We ran r2SCAN + spin-orbit coupling on bismuth zinc titanate (#99) and found that its spin splitting ΔEVB is 2 meV, its valence-band spin-splitting coefficient α is 0.09 eV Å, its conduction band spin-splitting energy is 13 meV and its CB spin-splitting coefficient α is 0.38 eV Å.

When Nd3Ni6Si2 (Im-3m) is calculated with r2SCAN meta-GGA, the average Bader volume of Nd is 19.4 Å³, the average Bader volume of Ni is 13.7 Å³ and the average Bader volume of Si is 17.0 Å³.

When Al2 Ca1 F8 (#15) is calculated with r2SCAN meta-GGA, the energy separation between the two highest valence bands is 0.00 eV.

We ran r2SCAN meta-GGA on La12 Sc1 Y6 (#148) and found that its number of interstitial electrons per formula unit is 0.06.

When C17H13NO (#2) is calculated with r2SCAN+rVV10, the average Bader volume of C is 10.2 Å³, the average Bader volume of H is 6.3 Å³, the average Bader volume of O is 18.4 Å³ and the average Bader volume of N is 15.9 Å³.

We ran r2SCAN+rVV10 on PbYb2S4 (Pnma) and found that its DOS at EF with SOC is 1.34 per eV per atom.

We ran r2SCAN+rVV10 on P1 S1 Se2 Tl1 (#71) and found that its average Bader volume of Tl is 30.0 Å³, its average Bader volume of P is 13.3 Å³, its average Bader volume of Se is 31.5 Å³ and its average Bader volume of S is 25.2 Å³.

We ran HSE06 hybrid DFT on SmYNCl3 (C2/m) (remark: 4f levels left out) and found that its calculated energy band gap is 3.07 eV.

When Ca2 O4 Rh1 (#142) is calculated with r2SCAN meta-GGA, the saturation magnetisation μ_0M_s is 0.13 T and the P(EF) is -100 %.

When Ba3 C5 F2 La2 O15 (#12) is calculated with r2SCAN meta-GGA, the electron effective mass along b is 30 m_e.

When F2 Sr2 Te2 Zn1 (#115) is calculated with r2SCAN meta-GGA, the effective mass of electrons in the (001) plane is 0.23 m_e and the conduction-band effective mass along c is 0.54 m_e.

When Cu1 Sc1 Zn1 (#189) is calculated with r2SCAN meta-GGA, the first-neighbor distance r(Cu–Zn) is 2.48 angstrom and the first-neighbor distance r(Sc–Cu) is 2.74 angstrom.

We ran r2SCAN+rVV10 on Cl1 Gd2 I1 O2 (#99) and found that its modulus of the Gd atomic spin moment with SO coupling is 6.82 μB.

We ran r2SCAN meta-GGA on Ba1 Ga4 Pt1 (#63) and found that its CIELAB lightness L* is 85, its a* is 1, its CIELAB b* is 4 and its C*ab is 4.

We ran r2SCAN+rVV10 on La3 O1 Zr1 (#221) and found that its compression modulus is 66 GPa.

When In1 Pd6 Zn3 (#11) is calculated with r2SCAN meta-GGA, the density of electronic states at εF is 0.28 per eV per atom.

When MoCoZn (I4mm) is calculated with r2SCAN meta-GGA, the ε1 at 633 nm is 4.6 and the ε2 at 633 nm is 32.

We ran r2SCAN meta-GGA on Zn2P2O7 (P-1) and found that its average Bader volume of Zn is 9.6 Å³, its average Bader volume of P is 2.7 Å³ and its average Bader volume of O is 13.9 Å³.

We ran r2SCAN+rVV10 on C9H3FMn2O6 (#15) and found that its oxygen 2p occupation number per atom is 4.7, its centroid of the occupied O 2p PDOS (E_VBM = 0) is -4.94 eV, its fluorine 2p occupation number per atom is 5.7 and its centroid of the occupied F 2p PDOS (E_VBM = 0) is -5.71 eV.

We ran r2SCAN meta-GGA on Ga2 Ni1 (#139) and found that its Vzz at the Ni nucleus is -2.29 ×10²¹ V/m², its nickel electric field gradient (EFG) asymmetry parameter is 0.00, its magnitude of the Ni quadrupole coupling constant is 8.97 MHz and its highest Ni NQR frequency is 4.48 MHz.

When Ca3 La3 Pd4 (#38) is calculated with r2SCAN meta-GGA, the single-crystal elastic constant C11 is 75.4 GPa, the single-crystal elastic constant C12 is 44.6 GPa, the single-crystal elastic constant C13 is 44.5 GPa, the single-crystal elastic constant C22 is 79.7 GPa, the single-crystal elastic constant C23 is 33.6 GPa and the single-crystal elastic constant C33 is 68.7 GPa.

We ran r2SCAN+rVV10 on C17H13ClO6 (#2) and found that its electron mass 25° off the [1−10] direction is 4.3 m_e, its effective electron mass at 28° to the a* axis is 5.6 m_e and its electron mass 6° off the [011] direction is 10 m_e.

When Ge4 Ir6 Y1 (#187) is calculated with r2SCAN meta-GGA, the ΔHf is -0.54 eV/atom.

When Al1 Co2 Zn1 (#123) is calculated with r2SCAN meta-GGA, the Co 3d partial density of states at the Fermi level per eV per Co atom is 0.93, the Zn 3d partial density of states at the Fermi level per eV per Zn atom is 0.042 and the Al 3p partial density of states at the Fermi level per eV per Al atom is 0.11.

We ran r2SCAN meta-GGA on Al2 Pt3 Sr1 (#191) and found that its bandwidth of hyperbolic dispersion is 0.00 eV and its mean interband ε″ (800–2500 nm) is 38.

When Ba3GdRu2O9 (P63/mmc) is calculated with r2SCAN meta-GGA, the first-neighbor distance r(Ru–O) is 1.93 angstrom, the first-neighbor distance r(Gd–O) is 2.24 angstrom and the first-neighbor distance r(Ba–O) is 2.84 angstrom.

We ran r2SCAN meta-GGA on In1 Ni6 Sc12 (#204) and found that its shear elastic modulus is 37.0 GPa, its E is 96.2 GPa, its Poisson's ratio ν is 0.30, its D_calc is 4.56 g/cm³, its bulk modulus −V(∂P/∂V) is 80.9 GPa and its universal anisotropy is 0.01.

When Ti1 Zn5 Zr2 (#139) is calculated with r2SCAN meta-GGA, the bandwidth of hyperbolic dispersion is 0.00 eV and the mean interband ε″ (800–2500 nm) is 34.

When Cu1 P2 S6 (#15) is calculated with r2SCAN meta-GGA, the volume is 21.3 Å³/atom.

We ran r2SCAN meta-GGA on H6 Ir1 K1 Rb2 (#225) and found that its electron effective mass mn* (density of states) is 1.3 m_e, its conduction band effective density of states Nc at 300 K is 3.9e+19 cm⁻³, its spacing of the two lowest CBs is 1.22 eV and its energy separation between the two highest valence bands is 0.00 eV.

We ran r2SCAN meta-GGA on PdF4 (P212121) and found that its ΔHf is -1.31 eV/atom.

We ran r2SCAN meta-GGA on Hf1 Ir1 Pd1 Zn1 (#119) and found that its average Hf Bader charge is 1.80 e, its average Ir Bader charge is -1.38 e, its average Pd Bader charge is -0.71 e and its average Zn Bader charge is 0.29 e.